Crystal & System & Theory & Remark & Nearest N neighbor distance of the Cr solute [angstrom] & Nearest Cu neighbor distance of the Cr solute [angstrom] & Nearest Si neighbor distance of the Cr solute [angstrom] & Bader charge on the Cr solute atom [e] & Hirshfeld magnetic moment of the Cr solute [μB] & V_Vor(Cr solute) [Å^3] \\
\hline
interfacial Cr in the Cu(111)/Si3N4(0001) coincidence interface (beta polymorph of Si3N4) & lowest-energy site, one solute atom per 0.50 nm², 9:1 surface unit cell match, twist angle 0°, Si3N4 strain -0.3% and -0.3% & DFT (r2SCAN) & an idealized interface, with no sites tried inside the Si3N4 & 1.95 & 2.52 & 2.57 & 0.90 & 3.13 & 12.8 \\